| formula | space group | case | functional | remark | cleavage energy E_cl [J m⁻²] |
|---|---|---|---|---|---|
| Mo2S2SeTe | Cm | nanosheet, 1L | r2SCAN+D3(BJ) | - | 0.43 |
| LaGeI | P-3m1 | nanosheet, 2-layer | rVV10 | doubtful | 0.27 |